First-principles data

Crystal  Symmetry  Case  Functional  Remark  Result
gas-phase ion-pair formation e⁻ + AlMe2(hmds) → AlMe(hmds)⁺ (rearranged) + CH3⁻ + e⁻  -  hmds: bis(trimethylsilyl)amido  ωB97M-V//ωB97X-D3(BJ)  not checked against measurements  thermodynamic threshold energy at 0 K 8.86 eV
a-In–Ga–Zn–O with cation ratio In:Ga:Zn = 1:4:1  -  O atom (bonded to 2 Ga and 1 Zn; 2.02 Å from the defect) at an O vacancy (charge 0; the missing O was bonded to 1 In, 1 Ga and 1 Zn; nearest metals Ga at 1.5 Å, In at 1.8 Å, Zn at 2.5 Å, Ga at 3.3 Å and Ga at 3.5 Å)  r²SCAN  not checked against measurements; a learned potential made the glass; with the core hole its sign may differ  initial-state O 1s core-level binding energy shift relative to the O average in the defect-free film 0.16 eV; initial-state O 1s core-level shift (CLS) from the same atom's binding energy in the pristine structure 0.27 eV
cubic Ir  Fm-3m, #225  H-N pair (interstitial H and interstitial N), 108-site supercell, 3.27 Å apart, sharing 1 host neighbour, H beside 6 Ir, N beside 4 Ir  r²SCAN  not checked against measurements  E_bind (> 0 attractive, < 0 repulsive) -0.024 eV
Na2Si2O5 (amorphous)  -  reaction Si-O + HF → Si-F + H-O of one molecule with one Si-O bond, at one 1.64 Å bond picked as typical, with the attacked Si bonded to 4 O, and the leaving O to 2 Si at an angle of 130° to the bond  transition-state theory on r²SCAN+rVV10  not checked against measurements; a learned potential made the glass; other bonds change too; the search is unsure in glasses with a metal; the highest of 2 saddles; includes the molecule's move from another atom, where it may react more easily; no tunnelling or back reaction  log10 of the rate constant in s⁻¹ from the pre-reaction complex at 400 °C -0.9; log10 of the rate constant in s⁻¹ from the pre-reaction complex at 900 °C 5.1
intermediate 2 of the WO2(OH)-OWO2OH + HF2⁻ reaction in water (W–O scission, cluster model of WO3)  -  3 further explicit waters, etchant at 1 mol/L, a path on which the metal first binds the new group; at this point: with the bond whole and a new group other than water on the metal  ωB97M-V/SMD//B3LYP-D4  -  bond order (Wiberg) of the W–O linkage to the departing fragment 0.81
wurtzite AlN  P63mc  Ti on Al's site next to interstitial H, net spin 1 μB at charge +1 and 0 μB at charge 0, in a metastable form at charge 0  HISS  one charge is never the lowest (negative U); a lower electronic state was found; such values missed their lab check  vertical photoluminescence energy for electron capture at charge +1 0.49 eV; Franck-Condon photoionization energy for electron release from charge 0 2.12 eV; vertical emission energy for recombination of a valence band hole with the defect in charge state 0 4.50 eV; vertical optical ionization energy, hole to the valence band, initial charge state +1 6.12 eV
TS of the ligand exchange ReF6(g) + SiH(CH3)3(g) → ReHF5(g) + SiF(CH3)3(g)  -  doublet path  ωB97X-D3(BJ)  -  breaking Re–F bond length 1.98 angstrom; Mayer bond order of the scissile rhenium–fluorine bond 0.67; breaking Si–H bond length 1.65 angstrom; Mayer bond order of the scissile silicon–hydrogen bond 0.38; r(Re–H) for the bond being formed 1.73 angstrom; Mayer bond order (MBO) of the Re–H bond being formed 0.54
monoclinic As2Se3  C2/m, #12  Ca-on-As substitution, on the 4i site with 6 Se neighbours at a mean 2.68 Å  DD-RSH-CAM + a hydrogenic model with r²SCAN's band mass  this method missed its lab check  trap level Et − Ev (0/-1) 0.00 eV; trap depth Ec − Et (0/-1) 0.94 eV